{"compound": "the reactant complex of the gas-phase addition MoO2(acac)2 + H2O → MoO(acac)2(OH)2", "system": "singlet; acac: acetylacetonate", "method": "ωB97X-D3(BJ)", "relative entropy at 298 K and 1 bar (vs. separated reactants) [J/(mol K)]": -125.5, "Hirshfeld charge of the first reactant fragment [e]": 0.06}